Simulation summary

Cu (Fm-3m), solute Mn on the (111) surface, Mn adatom bound to the {100}-microfaceted (A) step of unreconstructed (557), terrace width 12.4 Å, Mn spacing 7.6 Å along the step | RPBE on rescaled PBEsol geometries | local magnetic moment on Mn 4.2 μ_B